{"compound": "Al4GePt3Sr2", "space_group": "P-4m2, tetragonal", "method": "r²SCAN", "number of electrons in occupied 4p states per Ge atom": 3.1, "mean energy of the filled germanium 4p states measured from the Fermi level [eV]": -3.53}
{"compound": "C5HF4N", "space_group": "Pnma", "method": "r²SCAN+rVV10", "number of electrons in occupied 2p states per C atom": 2.3, "normalized first moment of the occupied C 2p projected density of states about the VBM [eV]": -5.78, "number of electrons in occupied 1s states per H atom": 0.7, "normalized first moment of the occupied H 1s projected density of states about the VBM [eV]": -6.29, "number of electrons in occupied 2p states per N atom": 3.6, "normalized first moment of the occupied N 2p projected density of states about the VBM [eV]": -3.84}
{"compound": "C26H8F2N4S4", "space_group": "P-1, triclinic", "method": "r²SCAN+rVV10", "number of electrons in occupied 3p states per S atom": 3.8, "normalized first moment of the occupied S 3p projected density of states about the VBM [eV]": -3.80, "number of electrons in occupied 2p states per F atom": 5.2, "normalized first moment of the occupied F 2p projected density of states about the VBM [eV]": -6.84}
{"compound": "F7KTi2", "space_group": "P2/m, monoclinic", "method": "r²SCAN+U", "number of electrons in occupied 3p states per K atom": 6.0, "normalized first moment of the occupied K 3p projected density of states about the VBM [eV]": -13.17, "number of electrons in occupied 3d states per Ti atom": 1.9, "normalized first moment of the occupied Ti 3d projected density of states about the VBM [eV]": -3.56, "number of electrons in occupied 2p states per F atom": 5.6, "normalized first moment of the occupied F 2p projected density of states about the VBM [eV]": -5.67}
{"compound": "β-PrZnPO", "space_group": "R-3m", "method": "r²SCAN", "number of electrons in occupied 2p states per O atom": 4.8, "normalized first moment of the occupied O 2p projected density of states about the VBM [eV]": -3.98}
{"compound": "La3AuZn3", "space_group": "Imm2", "method": "r²SCAN", "number of electrons in occupied 3d states per Zn atom": 9.9, "mean energy of the filled zinc 3d states measured from the Fermi level [eV]": -7.30}
{"compound": "LaLiNp2O8", "space_group": "Cmmm, orthorhombic", "method": "r²SCAN+U", "number of electrons in occupied 5d states per La atom": 1.0, "normalized first moment of the occupied La 5d projected density of states about the VBM [eV]": -2.96, "number of electrons in occupied 4f states per La atom": 0.2, "normalized first moment of the occupied La 4f projected density of states about the VBM [eV]": -1.89, "number of electrons in occupied 6d states per Np atom": 1.6, "normalized first moment of the occupied Np 6d projected density of states about the VBM [eV]": -3.30}
{"compound": "Ba2MgPt4Zn3", "space_group": "P-4m2", "method": "r²SCAN", "number of electrons in occupied 5p states per Ba atom": 6.0, "mean energy of the filled barium 5p states measured from the Fermi level [eV]": -13.43, "number of electrons in occupied 5d states per Pt atom": 9.4, "mean energy of the filled platinum 5d states measured from the Fermi level [eV]": -3.06, "number of electrons in occupied 3d states per Zn atom": 10, "mean energy of the filled zinc 3d states measured from the Fermi level [eV]": -7.28}
{"compound": "As5Ca2Ni6", "space_group": "I4/mmm, tetragonal", "method": "r²SCAN", "number of electrons in occupied 3d states per Ni atom": 8.9, "mean energy of the filled nickel 3d states measured from the Fermi level [eV]": -2.05, "number of electrons in occupied 4s states per As atom": 1.7, "mean energy of the filled arsenic 4s states measured from the Fermi level [eV]": -12.22, "number of electrons in occupied 4p states per As atom": 4.0, "mean energy of the filled arsenic 4p states measured from the Fermi level [eV]": -4.54}
{"compound": "GaGeNY4", "space_group": "Cmcm, orthorhombic", "method": "r²SCAN", "number of electrons in occupied 4s states per Ge atom": 1.4, "mean energy of the filled germanium 4s states measured from the Fermi level [eV]": -8.45, "number of electrons in occupied 4p states per Ge atom": 3.3, "mean energy of the filled germanium 4p states measured from the Fermi level [eV]": -2.16, "number of electrons in occupied 2p states per N atom": 4.1, "mean energy of the filled nitrogen 2p states measured from the Fermi level [eV]": -3.97}
{"compound": "Ca2NiPtZn", "space_group": "Imm2, orthorhombic", "method": "r²SCAN", "number of electrons in occupied 3d states per Ni atom": 9.1, "mean energy of the filled nickel 3d states measured from the Fermi level [eV]": -1.41, "number of electrons in occupied 5d states per Pt atom": 9.4, "mean energy of the filled platinum 5d states measured from the Fermi level [eV]": -3.29, "number of electrons in occupied 3d states per Zn atom": 10, "mean energy of the filled zinc 3d states measured from the Fermi level [eV]": -7.30}
{"compound": "C14H13BrHgI2N4", "space_group": "P-1, triclinic", "method": "r²SCAN+rVV10", "number of electrons in occupied 5d states per Hg atom": 9.9, "normalized first moment of the occupied Hg 5d projected density of states about the VBM [eV]": -5.49, "number of electrons in occupied 2p states per C atom": 2.7, "normalized first moment of the occupied C 2p projected density of states about the VBM [eV]": -4.98, "number of electrons in occupied 2p states per N atom": 3.4, "normalized first moment of the occupied N 2p projected density of states about the VBM [eV]": -4.83}
{"compound": "Bi2S4Sn", "space_group": "C2/m, monoclinic", "method": "r²SCAN+rVV10", "number of electrons in occupied 3p states per S atom": 4.7, "normalized first moment of the occupied S 3p projected density of states about the VBM [eV]": -3.08}
{"compound": "Cu4HfPt", "space_group": "F-43m, cubic", "method": "r²SCAN", "number of electrons in occupied 5d states per Hf atom": 3.3, "mean energy of the filled hafnium 5d states measured from the Fermi level [eV]": -2.90, "number of electrons in occupied 5d states per Pt atom": 9.1, "mean energy of the filled platinum 5d states measured from the Fermi level [eV]": -3.40, "number of electrons in occupied 3d states per Cu atom": 9.7, "mean energy of the filled copper 3d states measured from the Fermi level [eV]": -3.21}
{"compound": "C22H32N8O10PtS4", "space_group": "P-1", "method": "r²SCAN+rVV10", "number of electrons in occupied 2p states per N atom": 3.3, "normalized first moment of the occupied N 2p projected density of states about the VBM [eV]": -7.06, "number of electrons in occupied 1s states per H atom": 0.6, "normalized first moment of the occupied H 1s projected density of states about the VBM [eV]": -7.24, "number of electrons in occupied 5d states per Pt atom": 8.8, "normalized first moment of the occupied Pt 5d projected density of states about the VBM [eV]": -2.29}
{"compound": "CuKNa4O2Se", "space_group": "P4/mmm, tetragonal", "method": "r²SCAN", "number of electrons in occupied 4p states per Se atom": 5.3, "normalized first moment of the occupied Se 4p projected density of states about the VBM [eV]": -1.23}